Computed values

* Ru substituting for Si at the coincidence interface of tetragonal WSi2(110) with Ti-terminated TiN(111), one solute atom per 0.71 nm², matched at 4:9 surface cells, rotated by 0.2°, TiN strained by 1.2% and 0.4%: r2SCAN (remark: not checked against measurements; an idealized interface, with no sites tried inside the TiN; the conductor would break within itself first) EFS^seg, bulk WSi2 substitutional site to WSi2 fracture surface (negative if bound) -3.55 eV